At the r2SCAN level, Sr2Pt in R-3m shows a volume of 38.8 Å³/atom.